Calculated properties

| Crystal | System | Functional | Remark | Result |
|---|---|---|---|---|
| near-interface V_Si at the polar faces of 4H-SiC under nitrided SiO2 | 1.3 Å into the 4H-SiC from interface 2, the C face, (000-1), of 4H-SiC against nitrided SiO2, at a site bonded to 2 C + 2 N | HSE | one site in one model | total spin magnetisation in charge state -2 0.00 Bohr magnetons; smallest N-C spacing across the vacancy for defect charge -2 1.50 Å |
| substitutional N on an O site near the amorphous SiO2/amorphous InGaZnO4 interface | 5.5 Å into the amorphous SiO2 from interface 1, at a site bonded to 2 Si | HSE | one site in one model | total spin magnetisation in charge state +1 0.00 Bohr magnetons; d(N–O), shortest bond of the N atom, q = +1 1.550 Å; IAO charge on the nitrogen atom (q = +1) -0.65 e |